1. Ca2PtRhO6 [P21/m]: r2SCAN meta-GGA formation energy from the elements -1.9 eV atom⁻¹